Computed values

Crystal & Space group & Case & Method & Remark & Result \\
\hline
FeIr₄In₃ & P4/mmm, tetragonal & (001)-plane biaxial strain: +2.4%, cell clamped out of plane & DFT (PBEsol) & - & net magnetic moment μ 0.53 μB/atom \\
SnGe₂O₆ & P3̄1m, trigonal & - & TASK & - & CBM effective mass 0.26 mₑ \\
ordered PuSe₀.₂₅S₀.₇₅ & Pm3̄m, cubic & (001)-plane biaxial strain: +2.4%, cell clamped out of plane & HSE06 hybrid DFT & - & net magnetic moment μ 2.93 μB/atom \\
CoPtCu₅ & Cm, monoclinic & under biaxial strain of +2% in the (001) plane & vdW-DF-cx & - & net magnetic moment μ 0.24 μB/atom \\
Co₃Ni₇ & Amm2, orthorhombic & - & EAM (force field) & - & G_Hill 91.38 GPa; polycrystalline Young's modulus (Hill) 236.9 GPa; ν (Hill average) 0.296; polycrystalline longitudinal sound velocity 6.133 km/s; polycrystalline transverse sound velocity 3.298 km/s; Debye temperature from elastic wave velocities 484.1 K \\
BaMgAl₃ & I4̄m2, tetragonal & - & HISS & - & c33 95.29 GPa; c44 51.73 GPa; ν (Hill average) 0.181; polycrystalline longitudinal sound velocity 5.626 km/s; polycrystalline transverse sound velocity 3.510 km/s; Debye temperature from elastic wave velocities 393.9 K \\
Cs₂LiFeCl₆ & Fm3̄m, cubic & - & WC & not the ground state & theoretical bandgap energy 0.63 eV \\
Y2CoNi4Sn3 & P-4m2 & - & PBEsol+DMFT & - & largest screened d-shell local moment in the paramagnetic phase 1.420 μB; largest equal-time local magnetic moment of any d shell 1.786 μB; quasi-particle mass in units of the bare band mass 3.282 \\
HgIn₇ & Fm3̄m, cubic & - & r2SCAN meta-GGA & - & V/N 26.0 Å³ per atom \\
InSeO₃H & P1̄, triclinic & - & DFT (PBEsol) & - & V/N 13.4 Å³ per atom \\
NaLaCu₂I₆ & R3̄, rhombohedral & - & DFT (PBEsol) & without LO-TO splitting & top zone-centre optical mode 187 cm⁻¹ \\
CaMnCl6 & R-3 & - & WC & - & reciprocal of the direction-averaged inverse hole effective mass 3.182 mₑ; highest spin moment of any atom 2.764 μB \\